DFT results

r²SCAN+rVV10 gives a surface Ta atom (bonded to 10 Ta, and to N of the adsorbate; 0.1 Å above the adsorbate-free surface's top heavy atom; one of 2 alike) beside the adsorbed product of the step N2H4 → NHNH2* + H* (N2H4 dissociates at a bond to H) on bare Ta(110) (coverage 0.81 per nm²) (remark: the product may have lower forms) a minimum bond distance r$_{min}$(Ta–Ta) of 2.81 angstrom, a maximum Ta–Ta bond length of 3.32 angstrom and a distance from surface Ta to the bonded N atom of the adsorbate of 2.20 angstrom.